Task: estimate the r2SCAN meta-GGA result for LaIr2Ga9 (P6/mmm).
Answer: magnetization M 0.01 μB per atom

Task: estimate the r²SCAN+U result for orthorhombic MnFeP2O8 (Pmc21).
Answer: magnetization M 0.00 μB per atom

Q: What does r2SCAN meta-GGA give for Fe2MnGa (I4/mmm)?
A: The magnetization M is 0.00 μB per atom.

Q: What does r2SCAN meta-GGA give for hexagonal FeHf6Ge2 (P-62m)?
A: The magnetization M is 0.29 μB per atom.